Formula & Symmetry & Method & r2SCAN electron-phonon resistivity at 300 K in the lowest-resistivity direction [μΩ·cm] & Maximum-to-minimum directional resistivity ratio from the r²SCAN functional & Electrical resistivity due to phonon scattering at 77 K, calculated with Ziman's formula and the r2SCAN functional [μΩ·cm] & r2SCAN relative temperature coefficient of the electron-phonon resistivity, d(ln ρ)/dT, at 300 K [% per K] & Drude momentum relaxation time at T = 300 K calculated with r²SCAN [fs] & Drude plasma frequency calculated with r2SCAN [eV] \\
\hline
potassium hydride K$_{2}$H & P$\bar{3}$m1 & DFT (r2SCAN) & 8.05 & 63.10 & 1.32 & 0.479 & 63.0 & 2.55 \\